Computed values

SrCaZr2O6 [Pmn21] by MS0 (remark: doubtful: it includes the strain energy of another functional's geometry) → energy of mixing from SrZrO3 and CaZrO3 in the Pnma structure 7.381 meV/atom